DFT results

crystal  case  theory  remark  result
theta-alumina  F at the O position neighboring Mg at the Al position (F(O)–Mg(Al)), charge +1, spin 1/2, on the O site with 3 Al at a mean 1.83 Å and the Al site with 6 O at a mean 1.93 Å, about C1 symmetry, nucleus: Al with 4 O at 1.73 to 1.83 Å, 1.83 Å from the atom with the most spin  PBEsol on HSE06 geometries  HSE06, which gave the structure, may spread the hole too far  quadrupole coupling eQVzz/h of ²⁷Al 8.28 MHz; net spin on the atom (in its Voronoi cell) -0.002 electrons
w-aluminum nitride  Ir at the Al position (Ir(Al)), charge -1, spin 3/2, about C3v symmetry, nucleus: Al with 4 N at 1.84 to 1.91 Å, 3.01 Å from the atom with the most spin, mean of 3 alike  DFT-HSE06  -  quadrupole coupling eQVzz/h of ²⁷Al -4.61 MHz; field-gradient asymmetry η 0.76; net spin on the atom (in its Voronoi cell) 0.013 electrons; net s spin on the atom (in its PAW sphere) 0.001 electrons; net p spin on the atom (in its PAW sphere) 0.002 electrons; net d spin on the atom (in its PAW sphere) 0.003 electrons